LDA gives a neutral Sb vacancy (next to 3 Ga and 1 In) in InGaAlSb3 (P3m1) (24-atom cell) a theoretical gap between filled and empty levels of 0.000 eV.
PBEsol0 gives a neutral Mo-site vacancy (next to 3 S and 3 Te) in ordered MoS0.5Te1.5 (#156) (supercell of 24 atoms) (remark: doubtful: the moment doesn't fit the electron count, so bands are partly filled on this k-mesh) a theoretical gap between filled and empty levels of 0.000 eV, a net spin moment of the cell of 1.5 μB and a largest spin moment on one atom of 0.423 μB.
HSE06@PBE gives a neutral Ge-on-Si antisite (site 1 of 2) in SnGeSiN4 (Pm) (28-atom cell) a theoretical gap between filled and empty levels of 2.919 eV.
PBE gives Pb1 Se4 Sn3 (#221) a theoretical gap between filled and empty levels of 0.000 eV.
PBEsol predicts that Si substituting for Ga in CuPt-ordered InGaAs2 (R3m) (1 in 7) has a theoretical gap between filled and empty levels of 0.000 eV.
B3LYP predicts that Hf1 O8 Ti2 V1 (#3) has a theoretical gap between filled and empty levels of 2.403 eV and a largest spin moment on one atom of 0.761 μB.
PBE+D3 predicts that Ga-site Pb in Al1 Ga1 N1 P1 (#156) (1/9 substitution) has a theoretical gap between filled and empty levels of 0.000 eV.
HSE06@PBE gives a neutral O vacancy in Na3OCl (Pm-3m) (35-atom cell) a theoretical gap between filled and empty levels of 1.855 eV.
PBEsol predicts that a neutral Si vacancy in zinc-blende SiGe (F-43m) (54-atom cell) has a theoretical gap between filled and empty levels of 0.000 eV.
PBEsol predicts that Sb-site Se (site 3 of 5) in ordered Ga0.2Al0.8Sb (#160) (1/20 substitution) has a theoretical gap between filled and empty levels of 0.000 eV.
PBE0 predicts that Te-site P in Mg1 S3 Te1 Zn3 (#156) (1/4 substitution) has a theoretical gap between filled and empty levels of 0.000 eV.
HSE06 predicts that a neutral B-on-S antisite (site 1 of 3) in K3Na3B2S6 (P-1) (28-atom cell) has a theoretical gap between filled and empty levels of 1.653 eV, a net spin moment of the cell of 1 μB and a largest spin moment on one atom of 0.196 μB.
PW91 gives Pt-site Au (6-fold site) in K1 Pt2 Se3 (#166) (1/8 substitution) a theoretical gap between filled and empty levels of 0.000 eV.
LDA predicts that antifluorite Mg2Ge (Fm-3m) has a theoretical gap between filled and empty levels of 0.104 eV.
PW91 gives Te-site Sb in ordered CdSe0.5Te0.5 (#115) (with 25% antimony) a theoretical gap between filled and empty levels of 0.000 eV.
PBE predicts that a neutral Se-site vacancy in Mo1 Se1 Te1 (#187) (supercell of 24 atoms) has a theoretical gap between filled and empty levels of 0.000 eV.
r²SCAN+D3(BJ) predicts that a Ga substitutional (site 2 of 2) in 4H-Ge (with 12.5% gallium) has a theoretical gap between filled and empty levels of 0.000 eV.
PBE predicts that Si substituting for P (site 2 of 3) in In3Ga2P3As2 (R3m) (11.1% Si) has a theoretical gap between filled and empty levels of 0.000 eV.
HSEsol gives a neutral P-site vacancy in Al3 As2 P1 (#156) (+1.2% equibiaxial strain in (0001) ∥ cubic {111}, supercell size: 24 atoms) a theoretical gap between filled and empty levels of 0.000 eV.
revTPSS gives S-site P (next to 3 Pt) in Pt1 S2 Se2 Sn1 (#156) (1/8 substitution) (remark: doubtful: the moment doesn't fit the electron count, so bands are partly filled on this k-mesh) a theoretical gap between filled and empty levels of 0.000 eV.
PBE+D3(BJ) predicts that a neutral H interstitial in HfZrSe4 (P-3m1) (24-atom cell) has a theoretical gap between filled and empty levels of 0.000 eV.
r²SCAN predicts that N-site C (next to 4 In and 2 Sc) in ordered Sc0.25In0.75N (#221) (with 25% carbon) has a theoretical gap between filled and empty levels of 0.000 eV.
HSE06@PBE gives a neutral O vacancy (next to 4 Ge) in SnGeO2 (P4/nmm) (32-atom cell) a theoretical gap between filled and empty levels of 0.502 eV.
PBE0 gives O-site N in O2 Ti1 (#152) (1/18 substitution) a theoretical gap between filled and empty levels of 2.948 eV, a net spin moment of the cell of 1 μB and a largest spin moment on one atom of 0.614 μB.
r²SCAN predicts that Ge3 Si2 Sn1 (#1) has a theoretical gap between filled and empty levels of 0.189 eV.
PBE predicts that ordered Cd0.5Zn0.5O (#25) ((100) biaxial strain ε∥ = +1%, ordered-cell indexing) has a theoretical gap between filled and empty levels of 0.000 eV.
GFN1-xTB (tight binding) predicts that a neutral Ge-site vacancy (site 10 of 13) in Ge13 Si1 (#160) (supercell of 42 atoms) has a theoretical gap between filled and empty levels of 0.000 eV.
PBEsol gives Si-site P (site 3 of 5) in Ge5 Si5 Sn2 (#6) (1/10 substitution) a theoretical gap between filled and empty levels of 0.000 eV.
HSEsol predicts that Sn-site In in O4 Se1 Sn1 (#62) (1/4 substitution) has a theoretical gap between filled and empty levels of 1.296 eV, a net spin moment of the cell of 1 μB and a largest spin moment on one atom of 0.176 μB.
PBEsol+D3(BJ) predicts that As2 Ga1 In4 P3 (#8) has a theoretical gap between filled and empty levels of 0.000 eV.
rev-vdW-DF2 predicts that P substituting for Te (next to 3 W) in WMoTe4 (P-6m2) (1 in 16) (remark: doubtful: the moment doesn't fit the electron count, so bands are partly filled on this k-mesh) has a theoretical gap between filled and empty levels of 0.000 eV.
PBEsol predicts that P-site S (next to 1 Al and 3 In) in Al1 As1 In1 P1 (#160) (1/8 substitution) has a theoretical gap between filled and empty levels of 0.000 eV.